Task: estimate the HSE06-D3(BJ)//r2SCAN+rVV10 result for the reaction ZnCl2* → Zn vacancy + ZnCl2(g) at a top Zn atom (originally bonded to 4 F and 1 O) on fluorinated wurtzite ZnO(10-10), with 11.9 F per nm² (1.34 nm² cell) (remark: not checked against measurements; a state may be metastable; the surface is metastable, as it has a lower form).
Answer: energy required for desorption of the etch product 2.39 eV

Q: What does a collision-limit estimate on ωB97M-V//PBE0-D3(BJ) give for the gas-phase reaction ScCl2(NiPr2) → ScCl2 + NiPr2 (remark: not checked against measurements; unsure, as CCSD(T) disagrees)?
A: The upper bound on log10(k∞/s⁻¹) at 200 °C is -22.0, the upper bound on log10(k∞/s⁻¹) at 300 °C is -14.7 and the upper bound on log10(k∞/s⁻¹) at 400 °C is -9.6.

Task: estimate the harmonic transition-state theory on optB88-vdW//rev-vdW-DF2 result for the decomposition of surface-bound CH3CHNCH3 to surface-bound CH3CNCH3 and hydrogen adatom on Ru(10-11) (remark: the same calculation in rev-vdW-DF2 missed its lab check on barriers).
Answer: log10(k1/s⁻¹), forward step, T = 200 °C 13.0, log10(k1/s⁻¹), forward step, T = 300 °C 13.1, log10(k1/s⁻¹), forward step, T = 400 °C 13.1, log10 kb (s⁻¹ per site, unit coverages) at 300 °C 6.4 and log10 of the reaction probability per incident gas molecule at 300 °C 0.0

Task: estimate the r2SCAN meta-GGA result for a vacant C site adjacent to a P atom occupying a C lattice site in 4H-silicon carbide (4H polytype, charge -1, on the C site with 4 Si at 1.88 to 1.90 Å).
Answer: C Bader charge averaged over 2 atoms located 3.3 Å from the center of the defect -2.73 e, partial charge q from Bader analysis of one Si atom 3.4 Å away from the defect center, the lower in signed value of 2 types there 1.68 e, net Bader charge of one silicon atom located 3.4 Å from the center of the defect, for the higher-valued of 2 kinds of site there 1.74 e, partial charge q from Bader analysis of one Si atom 4.6 Å away from the defect center, the lower in signed value of 2 types there 1.80 e and net Bader charge of one silicon atom located 4.6 Å from the center of the defect, for the higher-valued of 2 kinds of site there 2.74 e